First-principles data

crystal, system, theory, net unpaired spin on all silver atoms combined [electrons], net unpaired spin on all gallium atoms combined [electrons], net unpaired spin on all oxygen atoms combined [electrons]
beta-gallium sesquioxide, "point defect Ag_Ga, charge -1, spin 1/2, on the Ga site with 6 O at a mean 2.00 Å, about C1 symmetry", PBEsol on HSE06 geometries, 0.47, 0.01, 0.51